{"compound": "Cr4Zr3Se12", "space_group": "P-3m1", "method": "r2SCAN+rVV10", "computed E_gap [eV]": 0.2}
{"compound": "TiFeCoGe", "space_group": "F-43m", "method": "r²SCAN", "net magnetic moment μ [μ_B/atom]": 0.0}
{"compound": "ordered P2SeS4", "space_group": "I41/amd", "method": "r²SCAN", "net magnetic moment μ [μ_B/atom]": 0.0}
{"compound": "Ti3CrC", "space_group": "Pm-3m", "method": "r²SCAN", "ΔHf [eV per atom]": -0.3}
{"compound": "Mo11Si5", "space_group": "I422", "system": "no spin", "method": "r²SCAN", "density ρ [g/cm3]": 8.46, "cohesive energy of the solid [eV per atom]": 5.54, "electronic density of states at the Fermi level N(EF) [per eV per atom]": 0.673}
{"compound": "SrZrO3", "space_group": "Pnma", "method": "r²SCAN", "modulus of rigidity (G) [GPa]": 90, "Young modulus [GPa]": 227, "observed": "Young's modulus 170 GPa (perovskite)"}
{"compound": "Mo4O3(PO4)2", "space_group": "P-1", "method": "r2SCAN+U", "net magnetic moment μ [μ_B/atom]": 0.0}
{"compound": "Mo4Ir5Ge", "space_group": "Pmma", "method": "r²SCAN", "ΔHf [eV per atom]": -0.3}
{"compound": "ordered CuI0.75Br0.25", "space_group": "I-42m", "method": "HSE06", "computed smallest direct gap [eV]": 2.53}
{"compound": "Cr7N", "space_group": "I4/mmm", "method": "r²SCAN", "atomic volume [Å³ per atom]": 12}
{"compound": "Ti3N", "space_group": "P-31c", "method": "r²SCAN", "net magnetic moment μ [μ_B/atom]": 0.0}
{"compound": "InSi", "space_group": "P-3m1", "method": "r²SCAN", "net magnetic moment μ [μ_B/atom]": 0.0}
{"compound": "Bi", "space_group": "P-3m1", "method": "isotropic Eliashberg theory in r2SCAN", "r2SCAN-based critical temperature within the isotropic Migdal–Eliashberg formalism [K]": 0.0, "observed": "Bi (amorphous): superconducting temperature 6.2 K"}
{"compound": "LiNb2VRh4Sb3Te", "space_group": "P-42m", "method": "r²SCAN", "atomic volume [Å³ per atom]": 19}
{"compound": "SrZrSi", "space_group": "P2/m", "method": "r²SCAN", "density ρ [g/cm3]": 3.97, "energy relative to the most stable decomposition products [meV atom⁻¹]": 79, "cohesive energy of the solid [eV per atom]": 4.64, "electronic density of states at the Fermi level N(EF) [per eV per atom]": 0.42}
{"compound": "Cs8CrO5(N3)3F(01-2)", "space_group": "P1", "system": "no spin", "method": "r2SCAN+rVV10", "surface energy [J m-2]": 0.2}